DFT results

## LaO₈Ta₂Y (space group C2, no. 5)
SG4 results
m_h* (harmonic average over directions): 2.135 m_e

## AsBr₆Li₂Tl (space group R-3, no. 148)
GGA-PBEsol results
m_h* (harmonic average over directions): 0.531 m_e
Voigt–Reuss–Hill shear modulus: 8.77 GPa
Hill Young's modulus E_H: 22.21 GPa
elastic constant C11: 34.27 GPa
elastic constant C12: 10.49 GPa

## Cu₃Se₃TaTe (space group R3m, no. 160)
GGA-PBEsol results
m_h* (harmonic average over directions): 0.485 m_e
Voigt–Reuss–Hill shear modulus: 25.26 GPa
Hill Young's modulus E_H: 62.53 GPa
elastic constant C11: 68.97 GPa
elastic constant C12: 20.27 GPa
elastic constant C13: 26.93 GPa

## BaLa₃N₃O₃Sr₂ (space group Cm, no. 8)
vdW-DF2 results
remark: doubtful
m_h* (harmonic average over directions): 1.880 m_e

## Ag₂CdS₂Se₂Si (space group Fmm2, no. 42)
LDA results
remark: doubtful: the gap is so narrow that the bands may be inverted
m_h* (harmonic average over directions): 0.648 m_e

## AsPRb₂S₄ (space group P1, no. 1)
r²SCAN results
remark: doubtful
m_h* (harmonic average over directions): 2.095 m_e

## NaCd2InSe2S2 (space group Fmm2)
r²SCAN+D4 results
m_h* (harmonic average over directions): 0.459 m_e
highest phonon frequency at q = 0 for the cell used in the calculation: 307.7 cm⁻¹
mixing energy relative to NaCd₂InS₄ and NaCd₂InSe₄ in the I-42m structure: 2.664 meV per atom

## K₂NaP (space group F-43m, no. 216)
GGA-PBEsol results
m_h* (harmonic average over directions): 0.434 m_e
Voigt–Reuss–Hill shear modulus: 8.33 GPa
Hill Young's modulus E_H: 22.01 GPa
elastic constant C11: 29.78 GPa
elastic constant C12: 15.84 GPa